Calculated properties

Task: estimate the B3LYP-D4/C-PCM with no outer waters result for the aqueous [WO3(C2H4O2)(H2O)]²⁻ ion (distorted octahedral, singlet, ligand bound by 2 alcohol O; ligand, in any protonation state: ethylene glycol).
Answer: d(O–H) of the most positively charged hydrogen 0.970 Å, ZPE 249.6 kJ/mol and W coordination number 6

Q: What does B3LYP-D4/C-PCM with no outer waters give for the [Cd(C2H3O2)(OH)(H2O)3] species in an aqueous medium (distorted trigonal bipyramidal, singlet, ligand bound by 1 carboxyl O; ligand, in any protonation state: acetate)?
A: The d(O–H) of the most positively charged hydrogen is 0.971 Å, the ZPE is 350.9 kJ/mol and the Cd coordination number is 5.

Q: What does B3LYP-D4/C-PCM with no outer waters give for aqueous [VO(SO4)(H2O)4] (distorted octahedral, doublet, ligand bound by 1 sulfuryl O; ligand, in any protonation state: sulfate)?
A: The d(O–H) of the most positively charged hydrogen is 0.972 Å, the ZPE is 319.1 kJ/mol and the V coordination number is 6.